DFT results

crystal & case & functional & remark & E$_{seg}$(Y) relative to the slab's central layers (negative means segregation is preferred) [eV per Y] \\
\hline
a free-standing (101) film of 6 cation layers cut from tetragonal (P42/nmc) HfO2 & indexed on a 3.6 × 3.6 × 5.2 Å cell, 1×2 cell, bare, doped with 2 Y for Hf and 1 O vacancy per 89 Å² cell, dopants in the second cation layer & r²SCAN+rVV10 & this method missed its lab check; the doped film is only metastable; the doped film is only metastable with the dopants in the middle & -0.583 \\